* Ge(111) with a full monolayer of atomic H in atop positions, ordered monolayer of the alkene C8H8 (Ge-H* + R-CH=CH2 → Ge-CH2CH2R*, R = phenyl): r²SCAN+rVV10 on rev-vdW-DF2 geometries (remark: not checked against measurements; a small difference, which magnifies errors) energy change per molecule added on taking the packing density from 3.61 to 4.81 per nm² (negative if energy is released) -1.2 eV